Simulation summary

| crystal | symmetry | system | method | result |
|---|---|---|---|---|
| SnZnO2 | P4mm | P = 3 GPa | rev-vdW-DF2 | a 3.855 Å; c-axis lattice parameter 4.145 Å; theoretical density 5.824 g cm⁻³; average nearest-neighbour interatomic distance 2.064 Å; shortest Zn–neighbor distance in the first coordination shell 2.010 Å; maximum first-shell bond length around zinc 2.010 Å |
| MgO | P4/mmm | - | optB88-vdW | frequency of the highest optical mode at Γ in the computed cell 635.3 1/cm |
| HfSrSb2S2 | P4mm | - | PET-OMat-S (machine-learned potential) | lowest zone-center optical phonon frequency (negative if imaginary) -103.2 1/cm |
| Hf2CaO5 | Cmcm | - | DFT-r2SCAN | maximum first-shell bond length around hafnium 2.291 Å |